Calculated properties

Crystal & Symmetry & Method & Result \\
\hline
Fr2NaCdF6 & Fm-3m & DFT-r2SCAN & absorptive part of the interband relative permittivity at 0.5 eV 0.32; absorptive part of the interband relative permittivity at 0.75 eV 1.6; absorptive part of the interband relative permittivity at 1 eV 0.85; absorptive part of the interband relative permittivity at 1.25 eV 1.5; absorptive part of the interband relative permittivity at 1.5 eV 0.10; absorptive part of the interband relative permittivity at 2 eV 3.0 \\
MnRh$_{2}$Pt$_{3}$ & #15 & DFT-r2SCAN & average volume per atom 15 A^3/atom \\
CsRb3Os2O8 & P-3m1 & DFT-r2SCAN & Cs 5p PDOS per atom integrated over occupied states 5.9; barycentre of the filled part of the Cs 5p band referenced to the valence band edge E$_{v}$ -8.85 eV; Rb 4p PDOS per atom integrated over occupied states 6.0; barycentre of the filled part of the Rb 4p band referenced to the valence band edge E$_{v}$ -11.65 eV; Os 5d PDOS per atom integrated over occupied states 5.1; barycentre of the filled part of the Os 5d band referenced to the valence band edge E$_{v}$ -6.07 eV \\
LaPd$_{3}$Ga$_{4}$ & #123 & DFT-r2SCAN & unsigned quadrupole coupling constant (QCC) of Ga 13.3 MHz; max. NQR freq. (Ga) 7.19 MHz \\